First-principles data

compound	symmetry	system	method	remark	surface energy [J/m²]
Ag₂NO₃F	P6̄m2	(101̄1) surface plane	DFT (r2SCAN)	perhaps lowered by a distortion	0.04
intermetallic VMo	Pm3̄m	(2 1 1) surface plane	DFT (PBEsol)	-	3.25
scandium zirconium oxide (Sc₃ZrO₆)	P2₁/m	(1 0 3̄) surface plane	DFT (r2SCAN)	perhaps lowered by a distortion	1.36
Cs2Ag2PaTe4	C222	(021) surface	r²SCAN+rVV10	may be polar	0.41
tantalum molybdenum carbide (Ta₂Mo₂C₃)	R3̄m	(101̄7) surface plane	DFT (r2SCAN)	-	1.85
intermetallic FePd₂Ga₇	I4/mmm	(1 1 0) surface plane	DFT (r2SCAN)	-	0.98
orthorhombic perovskite thulium orthoferrite	-	(1 2 1) surface plane	r²SCAN+U	-	1.38
intermetallic La₃Ru₂In₃	C2/m	(3 1 1) surface plane	DFT (r2SCAN)	-	0.88